Simulation summary

BEEF-vdW run on Pt3Zn2 (R-3m, no. 166) finished: DOS near EF (about ±0.2 eV) = 0.509 states/eV per atom
r2SCAN+SOC run on La3B2N4 (Immm, no. 71) finished: DOS near EF (about ±0.2 eV) = 0.116 states/eV per atom
MS1 run on Sc4ZrRu5 (P4/mmm, no. 123) finished: DOS near EF (about ±0.2 eV) = 0.636 states/eV per atom
DFT-HSE06 run on Sr2Pt2Sn (010) surface (C2/c, no. 15), thickness t = 8.9 Å finished: DOS near EF (about ±0.2 eV) = 0.411 states/eV per atom
r2SCAN+SOC run on Ti2Ag3 (P4/nmm) finished: DOS near EF (about ±0.2 eV) = 0.463 states/eV per atom, maximum site-projected spin moment = 0.611 Bohr magnetons, largest orbital moment magnitude on any atom = 0.004 Bohr magnetons
DFT-r2SCAN run on ScZr2Au6 (100) surface (C2/m, no. 12), thickness t = 8.6 Å finished: DOS near EF (about ±0.2 eV) = 0.544 states/eV per atom
DFT (LDA) run on Ti2NbAl3 (P-3m1) finished: DOS near EF (about ±0.2 eV) = 0.663 states/eV per atom
vdW-DF-C09 run on RuB (P63/mmc), (10-10) surface, 4.9 Å film finished: DOS near EF (about ±0.2 eV) = 0.629 states/eV per atom
mBEEF run on W6Mo (Fmmm, no. 69) finished: DOS near EF (about ±0.2 eV) = 0.491 states/eV per atom
DFT-PBEsol run on BaSc2S3 (P-3m1), (11-20) surface, 7.6 Å film finished: DOS near EF (about ±0.2 eV) = 0.526 states/eV per atom
DFT (LDA) run on SrLa5Ag6, (010) surface slab, t_film ≈ 8 Å, surface ∥ parent {110}_cubic (remark: doubtful) finished: DOS near EF (about ±0.2 eV) = 1.146 states/eV per atom
DFT-PBEsol run on Ti2Mo6Al (001) surface (C2/m, no. 12), thickness t = 9.6 Å finished: DOS near EF (about ±0.2 eV) = 0.866 states/eV per atom